Calculated properties

compound & space group & functional & shear modulus G [GPa] & modulus of elasticity in tension [GPa] & Poisson's ratio σ & theoretical density [g/cc] & bulk modulus B [GPa] & universal elastic anisotropy (A$_{U}$) \\
\hline
ThNiIn & P-62m & r2SCAN meta-GGA & 40.0 & 106 & 0.33 & 10.5 & 101 & 1.0 \\